Simulation summary

At the PBEsol ΔSCF on r²SCAN+rVV10 geometries level, a surface Ni atom (bonded to 6 Al and 4 Ni, and to N of the adsorbate; 0.2 Å below the adsorbate-free surface's top heavy atom) beside intact adsorbed Co(CO)3(NO) on bare, unpassivated (110) NiAl (areal coverage of 1.08 per square nanometer) (remark: its lab check passed, but had no case like this) shows a core-level Ni 2p3/2 binding energy (from the Fermi level, calibrated to one measured line) of 853.02 eV and a core-level Ni 2p3/2 binding-energy shift (relative to the substrate's own line) of 0.15 eV.

At the r²SCAN ΔSCF on r²SCAN+rVV10 geometries level, a surface Ni atom (bonded to 4 Si, and to Cl of the adsorbate; 0.2 Å above the adsorbate-free surface's top heavy atom) beside intact adsorbed SiMe3Cl on clean NiSi(010) (Pnma setting, b the shortest axis) (areal coverage of 0.89 per square nanometer) (remark: its lab check passed, but had no case like this; the thin slab distorts; the surface is metastable, as it has a lower form; its calibration, in a metal, may not carry over; at best metastable, as a reacted form is lower) shows a core-level Ni 2p3/2 binding energy (from the Fermi level, calibrated to one measured line) of 852.85 eV.